DFT results

Compound	Case	Functional	Remark	log10 of the rate constant of the forward reaction in s⁻¹ at 200 °C	log10 of the rate constant of the forward reaction in s⁻¹ at 300 °C	log10 of the rate constant of the forward reaction in s⁻¹ at 400 °C	Common logarithm of the rate constant of the back reaction in s⁻¹ per site, at 300 °C and unit coverages
reaction Ru(cyclo[CH2CHCHCHCHCH])(cymene)* → Ru(cymene)* + cyclo[CH2CHCHCHCHCH]* on Ru(10-11)	cymene: p-cymene	harmonic transition-state theory on r²SCAN+rVV10//rev-vdW-DF2	the same calculation in rev-vdW-DF2 missed its lab check on barriers; the barrier may be too low, as DFT didn't follow the whole path; the barrier may be far too high, as the path may not begin at the reactant's lowest pose	2.1	4.1	5.5	0.6